First-principles data

At the LDA level, SbBN2 in P-6m2 shows a density of states within about 0.4 eV of the Fermi energy of 0.203 states/eV per atom. According to PBEsol, NbRuN2 in P-6 (at 4.5 GPa) has a density of states within about 0.4 eV of the Fermi energy of 0.617 states/eV per atom. According to LDA, zeta-FeZn13 (+2% biaxial strain in the (001) plane, other dimensions held) has a density of states within about 0.4 eV of the Fermi energy of 0.319 states/eV per atom, a spin polarisation near the Fermi level of -10.58 % and a largest on-site spin moment of 0.713 μB. According to PBEsol, hexagonal CuSe (-0.75% biaxial strain in the (0001) plane) has a density of states within about 0.4 eV of the Fermi energy of 0.322 states/eV per atom. At the rev-vdW-DF2 level, Ga3B3N4As2 in P3m1 shows a density of states within about 0.4 eV of the Fermi energy of 0.269 states/eV per atom. According to PBE, Ti6NbN7 in R-3m (at 9 GPa) has a density of states within about 0.4 eV of the Fermi energy of 0.416 states/eV per atom. According to PBE, Pb2CGe in P3m1 has a density of states within about 0.4 eV of the Fermi energy of 0.371 states/eV per atom. At the r2SCAN level, PbSi7C4 in P3m1 shows a density of states within about 0.4 eV of the Fermi energy of 0.158 states/eV per atom. At the r2SCAN level, Pt3IrSi4 in Cm (-1.5% uniaxial strain along [001], other dimensions held) shows a density of states within about 0.4 eV of the Fermi energy of 0.207 states/eV per atom, a strain-induced change in total energy of 3.675 meV/atom and a σ_uniaxial (tensile > 0) of -5.388 GPa. At the PBE level, ordered Hf0.5Zr0.5NbO4 in P2/m (+1.5% uniaxial strain along [010]) (remark: doubtful: the average over energy may be far from the value at the Fermi level itself, and can even change the other way) shows a density of states within about 0.4 eV of the Fermi energy of 0.637 states/eV per atom. At the PBEsol level, VPt6Si6 in P6/mmm (at 10 GPa) shows a density of states within about 0.4 eV of the Fermi energy of 0.457 states/eV per atom, a spin polarisation near the Fermi level of 13.09 % and a largest on-site spin moment of 1.877 μB. According to LDA, CaCo2Zn9 in P6/mmm (remark: doubtful: the average over energy may be far from the value at the Fermi level itself, and can even change the other way) has a density of states within about 0.4 eV of the Fermi energy of 0.533 states/eV per atom. At the MS2 level, NbSiC2 in P3m1 (-2.4% uniaxial strain along [0001]) shows a density of states within about 0.4 eV of the Fermi energy of 0.205 states/eV per atom. At the r2SCAN level, ZrTa5C6 in P-3m1 shows a density of states within about 0.4 eV of the Fermi energy of 0.285 states/eV per atom. According to LDA, RuCo2TiSi8 in P4/mmm has a density of states within about 0.4 eV of the Fermi energy of 0.290 states/eV per atom. At the PBEsol level, CrTiCN in Cm shows a density of states within about 0.4 eV of the Fermi energy of 0.401 states/eV per atom and a largest on-site spin moment of 1.718 μB.